Calculations on AuAgCl6 [P312] with MS1 yield a computed energy band gap of 0.61 eV.
Calculations on InAl3As2P2 [P3m1] (-1.5% uniaxial strain along [11-20]) with DD-PBE0 yield a computed smallest valence-to-conduction band gap at the same k-point of 2.234 eV.